- monoclinic La4PdPtI2 in P2/m: r2SCAN+rVV10 real relative permittivity (n² − k²) at 633 nm 0.58, ε2 at 633 nm 7.4
- Ca7Pt2Ag2 in Imm2: r²SCAN real relative permittivity (n² − k²) at 633 nm -11, ε2 at 633 nm 8.1
- orthorhombic Mg2Pd3Ga in Cmmm: r²SCAN real relative permittivity (n² − k²) at 633 nm -8.2, ε2 at 633 nm 5.7
- tetragonal Ba2PtAgN in P4/mmm: r2SCAN+rVV10 real relative permittivity (n² − k²) at 633 nm -0.27, ε2 at 633 nm 6.1
- tetragonal YCo2As2 in P4/nmm: r²SCAN real relative permittivity (n² − k²) at 633 nm 3.1, ε2 at 633 nm 16
- HfZrCSb in P-3m1: r²SCAN real relative permittivity (n² − k²) at 633 nm -5.2, ε2 at 633 nm 19
- tetragonal YRu2Ga2 in I4/mmm: r²SCAN real relative permittivity (n² − k²) at 633 nm -1.7, ε2 at 633 nm 28
- triclinic CaAs2P in P-1: r²SCAN real relative permittivity (n² − k²) at 633 nm 15, ε2 at 633 nm 7.5
- tetragonal Ga4Sn in I4/mmm: r²SCAN real relative permittivity (n² − k²) at 633 nm -43, ε2 at 633 nm 35
- orthorhombic Ta3PtN in Cmcm: r²SCAN real relative permittivity (n² − k²) at 633 nm 4.3, ε2 at 633 nm 26
- ZrRhIrZn in F-43m: r²SCAN real relative permittivity (n² − k²) at 633 nm -2.3, ε2 at 633 nm 15
- tetragonal Nb5VRh2 in P-4m2: r²SCAN real relative permittivity (n² − k²) at 633 nm -5.4, ε2 at 633 nm 39
- orthorhombic La2Ag4Al5 in Fmmm: r²SCAN real relative permittivity (n² − k²) at 633 nm -2.0, ε2 at 633 nm 25
- Cu5Si in P-62m: r²SCAN real relative permittivity (n² − k²) at 633 nm -13, ε2 at 633 nm 12
- orthorhombic LaY3Al2 in Pmc2_1: r²SCAN real relative permittivity (n² − k²) at 633 nm -3.2, ε2 at 633 nm 18
- rhombohedral BaYS2 in R-3m: r2SCAN+rVV10 real relative permittivity (n² − k²) at 633 nm -0.70, ε2 at 633 nm 0.72
- orthorhombic BaNi5Ge2 in Immm: r²SCAN real relative permittivity (n² − k²) at 633 nm -6.1, ε2 at 633 nm 17
- rhombohedral Ni2CuGe4 in R-3m: r²SCAN real relative permittivity (n² − k²) at 633 nm -4.8, ε2 at 633 nm 19
- orthorhombic Ir2SnSi in Pmmn: r²SCAN real relative permittivity (n² − k²) at 633 nm -1.1, ε2 at 633 nm 16
- Y6GeS4 in Cmcm: r²SCAN real relative permittivity (n² − k²) at 633 nm -4.4, ε2 at 633 nm 7.7
- tetragonal Sr2Pt4Ga3Sb in P-4m2: r²SCAN real relative permittivity (n² − k²) at 633 nm -12, ε2 at 633 nm 18
- orthorhombic Mg3RhSn2 in Immm: r²SCAN real relative permittivity (n² − k²) at 633 nm -2.5, ε2 at 633 nm 15
- orthorhombic Mg6InGa6 in Immm: r²SCAN real relative permittivity (n² − k²) at 633 nm -32, ε2 at 633 nm 15
- rhombohedral Sr3Pd8Zn in R3m: r²SCAN real relative permittivity (n² − k²) at 633 nm -6.3, ε2 at 633 nm 17
- Mg3Al2 in P4132: r²SCAN real relative permittivity (n² − k²) at 633 nm -35, ε2 at 633 nm 24
- Sc2MgHfN in P4/mmm: r²SCAN real relative permittivity (n² − k²) at 633 nm 3.0, ε2 at 633 nm 17
- YbC6 in P63/mmc: r²SCAN real relative permittivity (n² − k²) at 633 nm -10, ε2 at 633 nm 4.8
- tetragonal CrNi2Zn in P4/mmm: r²SCAN real relative permittivity (n² − k²) at 633 nm -14, ε2 at 633 nm 37
- tetragonal Y2MgAu4Al3 in P-4m2: r²SCAN real relative permittivity (n² − k²) at 633 nm -8.2, ε2 at 633 nm 10
- hexagonal V4CuGaC2 in P-6m2: r²SCAN real relative permittivity (n² − k²) at 633 nm 1.7, ε2 at 633 nm 18
- cubic Tm4Os7Ge6 in Im-3m: r²SCAN real relative permittivity (n² − k²) at 633 nm 3.5, ε2 at 633 nm 15
- hexagonal AcAl2 in P6/mmm: r²SCAN real relative permittivity (n² − k²) at 633 nm 8.9, ε2 at 633 nm 15